Calculations on Mn3Fe4 (I4/mmm) with r2SCAN + spin-orbit coupling yield a magnetic anisotropy constant of -1.56 MJ/m³ and a magnetic anisotropy energy of -0.12 meV per magnetic atom.

Calculations on RuCo2ZrB (#123) with r2SCAN + spin-orbit coupling yield a magnetic anisotropy constant of -0.38 MJ/m³ and a magnetic anisotropy energy of -0.073 meV per magnetic atom.